Computed values

1. α-cristobalite SiO2(101) slab with 4.9 single Si–OH groups per square nanometer of surface, reaction O-Mg(C5H5)* + H2O2 → O-Mg(OOH)* + CpH (co-reactant's ligand exchange; following O-H* + MgCp2 → O-Mg(C5H5)* + CpH; the grafted Mg is bonded to one O and one OH of the surface), 1.63 nm² surface cell: r2SCAN+rVV10 (remark: this method missed its lab check on barriers; a lower path may exist) forward barrier from the adsorbed state 0.44 eV, saddle-point energy relative to the reactant asymptote -0.53 eV, reverse activation energy relative to the adsorbed products 0.45 eV, effective activation barrier E_eff (maximum height of any state above any preceding state, desorption included) 0.74 eV
2. bare Ge(001)-2×1 surface, reaction SnH4(g) → SnH3* + H* (dissociative adsorption) at the two atoms of one dimer (bare Ge and bare Ge), surface cell area 2.56 nm²: rev-vdW-DF2//r2SCAN+rVV10 (remark: r2SCAN+rVV10 missed its lab check on barriers; a barrierless path may exist) E_a (relative to the adsorbed state) 0.24 eV, ΔE_TS with reactants at infinite separation as reference -0.17 eV, reverse activation barrier E_a(rev) 1.37 eV